DFT results

crystal	symmetry	system	functional	remark	mean electron effective mass [m_e]
Mg2ZrTiN4	P2/m	-	DFT (r2SCAN)	doubtful	0.43
Ba2SiO4 (dibarium silicate)	#11	(100) plane strained biaxially by -2.4%	DFT-PBEsol	doubtful	0.43